## orthorhombic (Pca2_1) Hf0.5Zr0.5O2(001) ferroelectric capacitor with O-terminated IrO2(100) electrodes at zero bias, 8 cation planes thick, ordered alloy, rutile IrO2 strained to fit the film, abrupt single-domain model, polarization counted from cubic fluorite, with 1/2 N added for each outermost cation at its top interface, polarized toward the top interface, at the interface that the polarization points toward
r2SCAN+rVV10 results
remark: not checked against measurements; the film reconstructed here
N(film)–O(electrode) contacts per unit interface area: 1.3 per nm²
closest N(film)···O(electrode) contact: 1.47 angstrom
mean contact distance between the film's nitrogen and the electrode's oxygen atoms: 1.47 angstrom
N(film)–Ir(electrode) contacts per unit interface area: 1.3 per nm²
closest N(film)···Ir(electrode) contact: 1.81 angstrom
mean contact distance between the film's nitrogen and the electrode's iridium atoms: 1.81 angstrom